1. monoclinic hafnium(IV) oxide, vacancy-vacancy pair (V<sub>Hf</sub>–V<sub>O</sub>), O sublattice position coordinated by 3 Hf atoms, mean separation 2.08 Å, total spin magnetization 2 μB (charge state +2), 1 μB (charge state +1): DD-r2SCAN (remark: the host also self-traps holes; such values missed their lab check) vertical photoionization energy for hole emission from charge state +2 2.64 eV
2. unfunctionalized AlN(10-10), ordered monolayer of the carboxylic acid C7H6O2 (R-COOH → RCOO* + H*, R = phenyl, H* on a surface anion), 4.32 molecules per square nanometre, with 2 in the computational cell: r2SCAN+rVV10 on rev-vdW-DF2 geometries (remark: this kind of calculation missed its lab check; such changes were mostly too negative) ΔWF upon coating (vacuum-level offset, band bending not included) -1.28 eV
3. ScF3(100) at its fivefold site, reaction Sc(NH2)* + F* + NH3(g) → Sc(NH2)2* + HF(g) at a top Sc atom (originally bonded to 5 F), 1.62 nm² cell: HSE06-D3(BJ)//r2SCAN+rVV10 (remark: not checked against measurements; includes a rearrangement of the surface) reaction energy of the ligand's uptake 1.17 eV
4. amorphous In<sub>2</sub>O<sub>3</sub>, H atom (neighbours In at 1.81 Å (which has 4 O), In at 2.27 Å (5 O); nearest O at 2.47 and 2.49 Å; H at 2.12 Å) at an O vacancy holding two H (charge 0; as two H on metals; the missing O was bonded to 4 In; nearest metals In at 2.0 Å, In at 2.2 Å, In at 2.3 Å, In at 2.4 Å and In at 3.3 Å): HSE06 on r2SCAN geometries (remark: such values missed their lab check, which had only other elements; a learned potential made the glass) ²H QCC (C_Q) 0.057 MHz, electric field gradient asymmetry parameter 0.05
5. aqueous-phase hydrolysis of the Si-O linkage by water in the SiH(GeH<sub>3</sub>)<sub>2</sub>-OH cluster representing SiGe, associative route in pure H₂O, 3 explicit waters in addition to the reactants: PBE0-D3(BJ)/SMD//B3LYP-D4 (remark: this method missed its lab check; in ωB97M-V/SMD it lies below a neighboring minimum, so is no barrier from that side) G(TS1) − ΣG(isolated reactants) at 25 °C (Si–O bond formation and 2 H transfers) 75.2 kJ/mol, Gibbs free energy of TS2 (Si–O bond cleavage with 2 H transfers) relative to the separated reactants at 25 °C 75.3 kJ/mol
6. ferroelectric strontium bismuth tantalum oxide, B substituting for Ta (B<sub>Ta</sub>): DD-RSH-CAM (remark: this charge state isn't settled) shortest B–O bond length, q = +1 1.41 Å, B off-site displacement, q = +1 1.01 Å, shortest B–O bond length, q = -2 1.34 Å, B off-site displacement, q = -2 1.29 Å
7. monoclinic gallium sesquioxide, Cl-Li pair (Cl<sub>O</sub>–Li<sub>Ga</sub>), charge +1, spin 1, on the Ga site with 4 O at a mean 1.84 Å and the O site with 3 Ga at a mean 1.91 Å, about Cs symmetry, nucleus: Ga with 4 O at 1.83 to 1.86 Å, 3.19 Å from the atom with the most spin, mean of 2 alike: r2SCAN on HSE06 geometries (remark: the isotropic part lacks core polarization; in a test radical the isotropic part was over 25% off the all-electron value) ⁶⁹Ga isotropic hyperfine coupling -13.5 MHz, anisotropic part (A∥ − a<sub>iso</sub>)/2 of the ⁶⁹Ga hyperfine interaction 0.38 MHz
8. short-circuited V(110)/Pca2_1-Hf<sub>0.5</sub>Zr<sub>0.5</sub>O<sub>2</sub>(001)/V(110) heterostructure, thickness 8 cation planes, chemically ordered alloy, bcc-V strained in plane to the ferroelectric, atomically sharp interfaces, monodomain, polarization with respect to the cubic fluorite phase: LDA on r2SCAN+rVV10 geometries (remark: not checked against measurements) out-of-plane internal field E<sub>int</sub> in the film (positive if parallel to the polarization) -1.9 MV/cm
9. Co(CO)<sub>3</sub>(NO) adsorbed on the Si-terminated CoSi<sub>2</sub>(111) surface pre-covered by 8.1 H nm⁻², slab cell with a surface area of 1.12 nm²: r2SCAN+rVV10//rev-vdW-DF2 (remark: the same calculation in rev-vdW-DF2 missed its lab check on clean surfaces; the layer rearranges into a lower form than its reference) E<sub>ad</sub> (negative = bound) -0.48 eV, shift in adsorption energy vs. the clean surface (positive if weaker) -0.02 eV
10. wurtzite AlN co-doped with Ca (16.7% of cation sites) and Hf (16.7% of cation sites), (0001) film, +1% biaxial strain, one Al<sub>32</sub>Ca<sub>8</sub>Hf<sub>8</sub>N<sub>48</sub> SQS, lowest-barrier unconstrained switching path found, 48 f.u.: HSE06 on r2SCAN+rVV10 geometries calculated band-gap energy (at the transition state) 3.3 eV
11. reaction Al(dmap)(CH3)2* → Al(dmap)(CH3)* + CH3* on Al-terminated θ-CuAl2(001) precovered with 3.3 dmap per nm², 1.83 nm² cell, dmap: 1-dimethylamino-2-propoxide: RPBE//rev-vdW-DF2 (remark: this method puts whole depositions too far uphill) ΔE<sub>rxn</sub> (species adsorbed separately) 1.04 eV
12. Al<sub>3</sub>Sc (scandium trialuminide) (space group No. 221), free-standing [100] NW (diameter 2.53 nm), modeled as a periodic Al<sub>90</sub>Sc<sub>30</sub> cell of 120 atoms: DFT-r2SCAN N(E<sub>F</sub>) 0.315 states/(eV atom)
13. Co (cobalt metal) (space group No. 194), fully relaxed (0001)[2-1-10] shear deformation: DFT-PBEsol separation of the neighboring cobalt atoms pulled apart most when sheared to 0% strain 2.440 Å, separation of the neighboring cobalt atoms pulled apart most when sheared to 1.4% strain 2.454 Å, separation of the neighboring cobalt atoms pulled apart most when sheared to 3.5% strain 2.478 Å, separation of the neighboring cobalt atoms pulled apart most when sheared to 7% strain 2.524 Å, separation of the neighboring cobalt atoms pulled apart most when sheared to 10.5% strain 2.576 Å
14. the reaction H2* → 2 H* on Ir(111) precovered with 5.8 I per nm², 1.03 nm² cell: rev-vdW-DF2 (remark: not checked against measurements; an adsorbed state may be short-lived; only a state on top of the layer, and a chemisorbed one may have been missed) ΔE<sub>rxn</sub> (species adsorbed separately) -0.86 eV
15. monoclinic ZrO2 (space group P21/c), Ta on Zr's site next to interstitial H, charge -1, spin 1/2, about C1 symmetry, nucleus: Ta with 1 H at 1.81 Å and 7 O at 2.07 to 2.32 Å, part of the defect and with the most spin: r2SCAN on HSE06 geometries site spin magnetisation (Voronoi-cell integration) 0.619 electrons
16. Ni(PF<sub>3</sub>)<sub>4</sub> adsorbed at the Ni-terminated (100) face of δ-Ni<sub>2</sub>Si, with axes b < a < c: detailed balance with unit sticking on r2SCAN+rVV10//rev-vdW-DF2 (remark: the same calculation in rev-vdW-DF2 missed its lab check on binding energies; some starts fell apart, so it may be short-lived) log₁₀ of the desorption rate coefficient in s⁻¹ at 200 °C 9.0, log₁₀ of the desorption rate coefficient in s⁻¹ at 300 °C 10.4, log₁₀ of the desorption rate coefficient in s⁻¹ at 400 °C 11.3